Computed values

formula	space group	case	functional	result
MgCO3 (magnesium carbonate)	P321	-2% uniaxial deformation along [0001]	r²SCAN	strain energy 2.114 meV per atom; σ (uniaxial, tension positive) -3.228 GPa
MgSnP2O8	C2/m	-1.5% biaxial strain parallel to (100), zero out-of-plane strain	SevenNet-0 (machine-learned potential)	strain energy 3.698 meV per atom; average in-plane stress (tensile positive) -3.453 GPa
tin silicide (SnSi5)	P3m1	+3% (0001) biaxial strain	mBEEF	strain energy 23.95 meV per atom; average in-plane stress (tensile positive) 5.366 GPa
potassium lanthanum yttrium oxide (K2LaYO4)	P2/m	+1.12% [010]/[001] shear strain	PBEsol	strain energy 0.216 meV per atom; shear stress 0.365 GPa